First-principles data

PBE0-D3(BJ)//ωB97X-D3(BJ) gives the gas-phase dissociative electron attachment e⁻ + La(NH2)(NEtMe)2 → La(NEtMe)2 + NH2⁻ (remark: not checked against measurements) a thermochemical onset at 0 K of 3.35 eV. r²SCAN-D4//ωB97X-D3(BJ) predicts that the gas-phase dissociative ionization e⁻ + FeCpEt(CO)2 → FeEt(CO)2⁺ + Cp + 2 e⁻ (remark: not checked against measurements) has a thermochemical onset at 0 K of 10.77 eV. PBE0-D3(BJ)//ωB97X-D3(BJ) gives the polar dissociation of an isolated Nb(CF₃)Cl₄ molecule to NbCl₄⁺ and CF₃⁻ by electron impact (remark: not checked against measurements) a thermochemical onset at 0 K of 7.61 eV. PBE0-D3(BJ)//ωB97X-D3(BJ) predicts that the process e⁻ + SeH(NiPr₂) → SeH + NiPr₂⁻ (dissociative attachment, gas phase) (remark: not checked against measurements) has a thermochemical onset at 0 K of 1.25 eV.